DFT results

r2SCAN molecular dynamics run on AlF3, knocked-on fluorine atom, 176-atom α-AlF3 supercell at 0 K, 2-fold Al-coordinated recoil atom, kicked ≈3° from a bond, back away from the neighbour, 29° to the nearest bond, 57° off the c axis, b = 0.8 Å for the F atom 5.0 Å ahead, one trajectory, T_recoil = 39.1 eV finished: number of Al lattice sites left unoccupied = 0.00, number of F lattice sites left unoccupied = 1, residual misplaced atom count (interstitial, shifted or anti-site) = 2, number of replacement atoms (excluding antisites) = 2, final PKA distance d_final from its starting site = 3.4 Å